Formula & Space group & System & Functional & Result \\
\hline
Zn2SeTe & Pmn21 & - & PBEsol & a-axis lattice constant 4.126 Å; unit cell dimension b 7.142 Å; unit-cell parameter c 6.771 Å; mass density 5.615 g/cm³; average distance from each atom to its closest neighbor 2.483 Å; mean bond length at the Te site for 4-fold coordination 2.598 Å \\
SnS2 & - & 2D sheet, 2L, parallel, top-layer S over bottom-layer Sn & PBE+D3(BJ) & a-axis lattice constant 3.659 Å; average distance from each atom to its closest neighbor 2.579 Å; thickness between the outermost atoms 8.904 Å; vertical separation of the two layer centers 5.942 Å \\